Calculated properties

Crystal  System  Method  Remark  log₁₀ of the uptake-rate ratio of oxidized W to SiO₂ at 150 °C  log₁₀ of the uptake-rate ratio of oxidized W to SiO₂ at 250 °C  log₁₀ of the uptake-rate ratio of oxidized W to SiO₂ at 350 °C
amorphous WO3 with 4.1 OH per nm² (a model of tungsten's native oxide) versus amorphous SiO2 with 4.1 OH per nm²  initial uptake of bis(tert-butylimido)bis(dimethylamido)molybdenum with no inhibitor, precursor at 10 Pa  transition-state theory on rev-vdW-DF2//r²SCAN+rVV10 (no better than guessing on published processes)  this method missed its lab check on sticking probabilities; first steps on ideal surfaces, not a film's selectivity; one patch of a glass that a learned potential made; the slab has a lower form; this approach missed its lab check on selectivity; uptake on SiO2 may be too high; uptake on oxidised W may be too high  0.0  0.0  0.0